Computed values

Crystal; Space group; Method; Result
cubic double perovskite Cs2NaBiF6; -; DFT-HSE06; ΔEf -2.7 eV/atom
TaRh; P4/mmm, #123; DFT-PBE; ΔEf -0.5 eV/atom
MgRuSn4; I4/mcm, #140; DFT-PBE; ΔEf -0.2 eV/atom
LiLaGe; P6_3/mmc, #194; DFT-r2SCAN; magnetic moment per atom 0.0 μB per atom
Y2BrCl5; Pm, #6; r2SCAN+rVV10; V/N 24 A^3/atom
Cs2LaReO6; Fm-3m, #225; DFT-r2SCAN; ΔEf -2.4 eV/atom
Mn2(OH)3I; P21/m; DFT-r2SCAN; V/N 14 A^3/atom
Sr3Mn2As2Te2; R-3m, #166; DFT-r2SCAN; magnetic moment per atom 0.0 μB per atom